{"formula": "hydroxylated (101) face of α-cristobalite (SiO2) bearing 4.9 Q³ silanols per nm²", "case": "etch step (*O)SiF(CH3)2 + H2O(g) → *OH + SiF(CH3)2(OH)(g) (H2O breaking the last Si-O back bond), cell area 1.63 nm²", "xc": "r²SCAN+rVV10", "vacuum-referenced highest occupied eigenvalue of the slab prior to the step [eV]": -7.69, "slab LUMO energy vs. vacuum before the reaction step [eV]": -1.24, "outward dipole moment of the cell at the TS relative to the unreacted surface [e Å]": -0.42}
{"formula": "NH2/NH-terminated β-Si3N4(10-10) (4.5 NH2/nm², 4.5 NH/nm²)", "case": "etch step (*N)Si(OH)3 + H2O(g) → *NH + Si(OH)4(g) (H2O breaking the last Si-N back bond, with a neighbouring group of the surface as the proton's relay; once the site has reacted with 2 H2O; the site also has a dative bond to *NH2), cell area 1.32 nm²", "xc": "r²SCAN+rVV10", "vacuum-referenced highest occupied eigenvalue of the slab prior to the step [eV]": -5.02, "slab LUMO energy vs. vacuum before the reaction step [eV]": -0.95}
{"formula": "Br/Ge(100)-(2×1) with Br-Ge-Ge-Br dimers", "case": "etch step (*Ge)2(*GeBr)GeBr + H2O(g) + H2O(g) → (*Ge)2(*GeBr)Ge(OH) + HBr(g) + H2O(g) (H2O replacing Br, with a second H2O as the proton's relay), cell area 1.28 nm²", "xc": "r²SCAN+rVV10", "remark": "its k-points omit Γ, so the gap may be too wide", "vacuum-referenced highest occupied eigenvalue of the slab prior to the step [eV]": -6.04, "slab LUMO energy vs. vacuum before the reaction step [eV]": -4.78, "highest occupied orbital energy ε_HOMO of the slab relative to E_vac (post-step, any volatile product removed) [eV]": -5.97, "slab LUMO energy vs. vacuum after reaction, with any gas-phase product removed [eV]": -4.69}
{"formula": "bare a-Al2O3", "case": "etch step *Al + *OH + HCl(g) → *Al-Cl + H2O(g) (HCl turning OH into H2O; once the site has reacted with 1 HCl), at a site with one Al that starts bonded to O at 1.78, O at 1.79, O at 1.86, O at 1.89 and O at 1.90 Å, 1.11 nm² cell", "xc": "r²SCAN+rVV10", "remark": "one patch of a glass that a learned potential made", "highest occupied orbital energy ε_HOMO of the slab relative to E_vac (post-step, any volatile product removed) [eV]": -7.75, "slab LUMO energy vs. vacuum after reaction, with any gas-phase product removed [eV]": -3.31, "Δμ per cell along the outward normal (final minus initial surface, any gaseous product removed) [e Å]": -0.14}